When the gas-phase dissociative electron attachment e⁻ + ZnMe(CF3) → ZnMe⁻ + CF3 is calculated with r²SCAN-D4//ωB97X-D3(BJ) (remark: not checked against measurements), the thermochemical threshold E_th(0 K) is 2.26 eV.

We ran PBEsol (partly with r²SCAN force constants) + T-matrix and Boltzmann transport on silicon-site erbium (ErSi) in 4H-SiC (polytype 4H, cubic (k) Si site, charge state -1, direction-averaged, carrier scattering of phonons omitted) (remark: the same calculation in r2SCAN missed its lab check on dopants that give free carriers; the defect's scattering is probably a little low; from a small supercell, whose images affect the defect strongly) and found that its threshold defect concentration (10% decrease in lattice thermal conductivity κ_lat, 300 K) is 1.5e+18 cm^-3 and its threshold defect concentration (50% decrease in lattice thermal conductivity κ_lat, 300 K) is 2.9e+19 cm^-3.

We ran r²SCAN on r²SCAN+rVV10 geometries on an S atom (in C2H5S; bonded to C, and to Si of the surface) of reacted EtSH (split into C2H5S (on Si) and H (on Si)) on p(2×2) asymmetric-dimer reconstruction of clean Si(100) (adsorbate coverage of 0.85 per nm²) (remark: other products may be lower) and found that its S Bader charge (ground state) is -0.70 e, its Bader charge of S with the core hole (hole charge included) is -0.42 e and its increase in the adsorbate's Bader electron population with the core hole (an overestimate of the charge transfer) is 0.33.

When wurtzite GaN co-doped with Ca (12.5% of cation sites) and Ti (12.5% of cation sites) (zero stress, single Ga₃₆Ca₆Ti₆N₄₈ SQS, homogeneous polarization switching via the nonpolar h-BN-like phase) is calculated with r²SCAN+rVV10, the mean anion–cation relative displacement is 1.233 Å and the effective anion charge averaged over the switching path is -3.04 e.

We ran r²SCAN+rVV10 on a stack of MoS2, MoS2 and WS2 (bottom to top) in AbA BcB AbA stacking (stacking order: bottom → top, anions: uppercase, in-plane lattices: strained to match) (remark: not checked against measurements) and found that its interlayer electron transfer from layer 1 up to layer 2 is 1.70 ×10¹² cm⁻² and its interlayer electron transfer from layer 2 up to layer 3 is -2.59 ×10¹² cm⁻².

When missing O atom with 2 H atoms added, near the boundary of amorphous Al₂O₃ on amorphous InGaZnO₄ (2.4 Å into the a-InGaZnO₄ from interface 1) is calculated with TASK (remark: one site in one model; shallow levels aren't counted; the passivant doesn't stay bonded at the defect; a nearby site is lower; a lower state of another sort isn't counted; includes a wider rearrangement of the stack), the q(E_F = E_VBM), a-InGaZnO₄ is 4 e and the stable charge state at the CBM of amorphous InGaZnO₄ is 2 e.

When tetrakis(dimethylamido)hafnium adsorbed on a full inhibitor layer of butylamine (bound by BuNH2 → C4H11N*; 1.7 per nm²) on amorphous Si₃N₄ surface with 4.3 NH₂ nm⁻² and 4.3 NH nm⁻² (1.16 nm² supercell) is calculated with r²SCAN+rVV10 (remark: not checked against measurements; one patch of a glass that a learned potential made; the reference layer relaxed to a lower form; the slab has a lower form), the E_ads of the molecule (negative = bound) is -1.21 eV.

We ran RPBE on r²SCAN geometries on Cu on Ti's site in amorphous Ti47N33O20 (mean over sites) (remark: not checked against measurements; a learned potential made the glass) and found that its substitution energy with bulk Cu and bulk Ti as reference states is 3.13 eV.